Simulation summary

S4 Se3 Te1 Zn8 (P3m1, no. 156)
functional: DFT-PBEsol
remark: doubtful: it includes the strain energy of another functional's geometry
formation energy: -0.7 eV/atom

Pb1 S2 Se2 Zr1, two-dimensional structure
functional: DFT-PBEsol
mean distance to the nearest neighbour: 2.600 Å
height between the outermost atoms: 3.217 Å
lattice constant a: 3.693 Å
lattice constant b: 6.707 Å
mean distance from the Pb site to its 6 nearest neighbours: 2.812 Å